DFT results

Compound; Case; Theory; Remark; (+1/-1) charge transition level above the VBM of Si0.25Ge0.75 [eV]; (0/-1) charge transition level above the VBM of Si0.25Ge0.75 [eV]
interstitial H near the interface of SiO2 on relaxed Si0.25Ge0.75(001); 5.7 Å into the amorphous SiO2 from interface 2, bonded to 1 O at charge +1, bonded to 1 Si at charge -1; DFT-r2SCAN; "one site in one model; one charge is only metastable; its depth differs with its charge; the same calculation in HSE06 missed its lab check"; -0.11; -0.71